MgZnO$_2$ (Pmn2$_1$, No. 31) / rigid-ion Morse (force field) / G$_H$ 34.21 GPa / polycrystalline Young's modulus (Hill) 94.57 GPa
Pd$_4$GeSi (Pmmn, No. 59) / DFT (PBE) / formation energy -0.44 eV atom⁻¹
ZrTaW$_4$N$_6$ (P3m1, No. 156), under biaxial strain of +1.5% in the (0001) plane / DFT (PBEsol) / electronic density of states near the Fermi level (within about 0.4 eV) 0.449 states/eV per atom / mean biaxial stress (tension positive) 9.073 GPa
MgSnGe$_2$N$_4$ (Cm, No. 8) / PET-MAD-S 1.6 (machine-learned potential) / formation energy -0.18 eV atom⁻¹
c-HfO$_2$ / SevenNet-0 (machine-learned potential) / bulk modulus K 239 GPa; vs measured: HfO2 (PbCl2 type, Pnma): bulk modulus 340 GPa
MoReSn$_2$S$_8$ (P3m1, No. 156), (0001) plane strained biaxially by -3%, remaining dimensions unchanged / PBE+D3(BJ) / average nearest-neighbour interatomic distance 2.468 Å / shortest Mo–X distance (X in the first shell) 2.430 Å / longest Mo bond length in the first coordination shell 2.435 Å
SiSn (P6$_3$mc, No. 186) / DFT-LDA / average volume per atom 26.2 Å^3/atom
NiHf2 (Fm-3m) / revPBE / electronic density of states near the Fermi level (within about 0.2 eV) 1.536 states/eV per atom